Zn2SeS in R3m, Zn vacancy, site 3a at 0 0 0.49, in the growth that favours it most
functional: r2SCAN with HSE06 band edges
formation energy with Fermi level in mid gap: 1.01 eV